First-principles data

crystal  symmetry  system  method  remark  result
Fe₃CoB₂  Fmm2  Mn_Fe (next to 4 B, 3 Co and 8 Fe), under +1.6% of biaxial strain in the (010) plane ({110} on the underlying tetragonal axes), 8.33% Mn  RPBE  -  density of states within about 0.4 eV of the Fermi level 0.758 states/eV per atom; spin polarisation near the Fermi level -10.33 %; net spin moment of the cell 24.45 μB; largest spin moment on one atom 1.928 μB
NbC  I4/mmm  S substituting for C, under +1.6% of biaxial strain in the (001) plane, 12.5% S  DFT (PBE)  -  density of states within about 0.4 eV of the Fermi level 0.312 states/eV per atom
CSi₃  Pm  -  GFN1-xTB (tight binding)  -  density of states within about 0.4 eV of the Fermi level 0.188 states/eV per atom
LiCuZr₄Sb₆  I-42m  -  DFT (LDA)  -  density of states within about 0.4 eV of the Fermi level 0.542 states/eV per atom
Li₃TlTe₃  Pm-3m  -  DFT (r2SCAN)  doubtful  density of states within about 0.4 eV of the Fermi level 0.328 states/eV per atom
NbW2MoSi8  Cmmm  Ga substituting for Si (next to 3 Nb, 5 Si and 2 W), 3.12% Ga  DFT (PBEsol)  doubtful: the average over energy may be far from the value at the Fermi level itself, and can even change the other way  density of states within about 0.4 eV of the Fermi level 0.249 states/eV per atom
C15 CaAl₂  Fd-3m  -  DFT (PBEsol)  -  density of states within about 0.4 eV of the Fermi level 0.518 states/eV per atom
ordered Sn₀.₂₅Si₀.₇₅  R-3m  Vac_Si⁰ (next to 4 Si), 32-atom cell  WC  -  density of states within about 0.4 eV of the Fermi level 0.172 states/eV per atom
GeSb₂Te₄  R-3m  Sn_Sb, 1 in 8  DFT (PBEsol)  -  density of states within about 0.4 eV of the Fermi level 0.420 states/eV per atom
TiCrV₂O₈  C2/m  -  DFT (PBE)  doubtful  density of states within about 0.4 eV of the Fermi level 0.359 states/eV per atom; spin polarisation near the Fermi level 44.78 %
W2MoCrN4  P3m1  neutral W vacancy (site 1 of 2), 32-atom cell  DFT (PBE)  doubtful  density of states within about 0.4 eV of the Fermi level 0.447 states/eV per atom; spin polarisation near the Fermi level 7.10 %; net spin moment of the cell 0.801 μB; largest spin moment on one atom 2.150 μB
Fe₂Co₄InSb  R-3m  Hg_In, 1 in 4  DFT (r2SCAN)  doubtful  density of states within about 0.4 eV of the Fermi level 0.266 states/eV per atom; spin polarisation near the Fermi level 14.94 %
delta-MoN  P63mc  -  DFT (PBE)  -  density of states within about 0.4 eV of the Fermi level 0.406 states/eV per atom
ordered Sn₀.₁₂₅Si₀.₃₇₅Ge₀.₅  P3m1  As_Ge (site 2 of 4), 1 in 16  DFT (PBE)  -  density of states within about 0.4 eV of the Fermi level 0.135 states/eV per atom
HfNbCN  R3m  Zr_Nb, 1 in 7  DFT (PBEsol)  -  density of states within about 0.4 eV of the Fermi level 0.298 states/eV per atom
ordered Na₀.₅Li₀.₅Nb₂O₅  C2/m  -  DFT (PBE)  -  density of states within about 0.4 eV of the Fermi level 0.192 states/eV per atom